Calculations on In3GaAl4O12 (R3) with PBEsol yield a D_calc of 5.965 g/cm³, an average nearest-neighbor distance ⟨dNN⟩ of 1.922 Å, a unit cell dimension a of 5.081 Å, a c lattice constant of 26.67 Å, an average bond length from Ga to its 6 closest atoms of 2.036 Å and an average bond length from In to its 6 closest atoms of 2.182 Å. Calculations on Zn₃Mg₃Te₂Se₄ (No. 8) with PBEsol yield a D_calc of 4.435 g/cm³, an average nearest-neighbor distance ⟨dNN⟩ of 2.514 Å, a unit cell dimension a of 7.250 Å, a length of lattice vector b of 12.58 Å, a c lattice constant of 6.898 Å and a β (conventional cell) of 90.03 degrees.